Computed values

* Zn₃Ga₂Sn (C2/m): DFT-r2SCAN DOS at EF with SOC 0.37 per eV per atom
* HfFe₄Ge₂ (P4₂/mnm): DFT-r2SCAN DOS at EF with SOC 0.60 per eV per atom
* La₂PdPt₃Sb₄ (P-4m2): DFT-r2SCAN DOS at EF with SOC 0.29 per eV per atom
* Y2HfP3 (P-3m1): DFT-r2SCAN DOS at EF with SOC 0.23 per eV per atom, E_coh (SOC) 5.77 eV atom⁻¹